Simulation summary

| crystal | symmetry | functional | calculated band gap [eV] | experiment |
|---|---|---|---|---|
| Cd2Al3S6 | I-43m, no. 217 | r2SCAN+rVV10 | 1.72 | - |
| Lu2Mg2Ga2HfGeO12 | Ibca, no. 73 | HSEsol | 5.23 | - |
| pyrite iridium diselenide | - | DFT (r2SCAN) | 0.00 | IrSe2 (Pnma): optical gap = 1.0 eV (298 K, approximate) |
| ordered Rb0.5K0.5LiO | P4/nmm, no. 129 | hybrid DFT (HSE06) | 3.81 | - |